Calculated properties

With GGA-PBEsol, we obtain for B5Bi2As2Sb (R3m) a ΔHf of 0.48 eV per atom. With r²SCAN, we obtain for monoclinic Al₂K₂Se₃Te (No. 5) a ΔHf of -1.20 eV per atom. With GGA-PBEsol, we obtain for orthorhombic Cd₇S₄SeTe₂ (No. 44) a ΔHf of -0.54 eV per atom. Calculations on hexagonal AlMg₃Sc₃Zn₂ (No. 189) with SCAN yield a ΔHf of -0.26 eV per atom. Calculations on TaNbIn (I4mm) with PET-OMat-S (machine-learned potential) yield a ΔHf of 0.08 eV per atom. Calculations on monoclinic Ga₄S₇Sr (No. 15) with r2SCAN+D4 (remark: doubtful: it includes the strain energy of another functional's geometry) yield a ΔHf of -1.16 eV per atom. With MACE-MPA-0 (machine-learned potential), we obtain for tetragonal Ge₄Ni₂TiZr (No. 99) a ΔHf of -0.51 eV per atom. With GGA-PBEsol, we obtain for hexagonal Co₃Ge₂Zn (No. 191) a ΔHf of -0.18 eV per atom. Calculations on hexagonal CaCuGe (No. 187) with PET-OMat-S (machine-learned potential) yield a ΔHf of -0.45 eV per atom. With PET-OMat-S (machine-learned potential), we obtain for trigonal Al₂As₅Ga₄Sb (No. 156) a ΔHf of -0.30 eV per atom. Calculations on orthorhombic AlLaSe₂ (No. 31) with PBEsol+D3 yield a ΔHf of -1.41 eV per atom. Calculations on antiperovskite OSnSr₃ (No. 221) with r2SCAN+D3(BJ) yield a ΔHf of -1.76 eV per atom. Calculations on cubic CuGeRh₂ (No. 225) with r2SCAN+rVV10 yield a ΔHf of -0.41 eV per atom. With PET-MAD-S 1.6 (machine-learned potential), we obtain for Fr2NbSeI4Cl (I4mm) a ΔHf of -1.40 eV per atom. With HSE, we obtain for tetragonal AgBaO₂ (No. 123) (remark: doubtful: it includes the strain energy of another functional's geometry) a ΔHf of -1.35 eV per atom. Calculations on rhombohedral BaSeSrTe (No. 160) with WC yield a ΔHf of -2.04 eV per atom. With HSE, we obtain for tetragonal HfNiRhZn (No. 119) a ΔHf of -0.70 eV per atom. Calculations on monoclinic AlAs₃GaIn₂P (No. 8) with DFT-LDA yield a ΔHf of -0.30 eV per atom. With optB86b-vdW, we obtain for hexagonal HfN₆Zr₅ (No. 187) a ΔHf of -1.95 eV per atom. Calculations on orthorhombic C₂N₂TiZr₇ (No. 44) with PET-MAD-S 1.6 (machine-learned potential) yield a ΔHf of -1.07 eV per atom. Calculations on tetragonal Nb₃Ta₄ (No. 139) with HSE yield a ΔHf of 0.00 eV per atom. With SOGGA, we obtain for NbRu2RhAl2 (P4mm) a ΔHf of -0.64 eV per atom. Calculations on Ba2CoSn (R3m) with r²SCAN yield a ΔHf of -0.22 eV per atom. Calculations on trigonal HfInNTi (No. 164) with MACE-MPA-0 (machine-learned potential) yield a ΔHf of -1.07 eV per atom. Calculations on Sc2SiAl (Pmma) with r²SCAN yield a ΔHf of -0.52 eV per atom. Calculations on rhombohedral AlLa₂O₆Y (No. 148) with WC yield a ΔHf of -3.58 eV per atom. Calculations on monoclinic Pd₆Sc₄TiV (No. 12) with r²SCAN (remark: doubtful) yield a ΔHf of -0.73 eV per atom. With GGA-PBEsol, we obtain for Au2CdGeS3Te (Cm) a ΔHf of -0.17 eV per atom. With PET-MAD-S 1.6 (machine-learned potential), we obtain for tetragonal BeLiSb (No. 129) a ΔHf of -0.02 eV per atom. Calculations on orthorhombic IrSi₂Ta (No. 26) with HSE yield a ΔHf of -0.38 eV per atom. With r²SCAN, we obtain for tetragonal InNSc₂Zn (No. 123) a ΔHf of -0.85 eV per atom. With PET-OMat-S+D3(BJ) (machine-learned potential), we obtain for rhombohedral BiS₂Sb₃Te₄ (No. 160) a ΔHf of -0.20 eV per atom.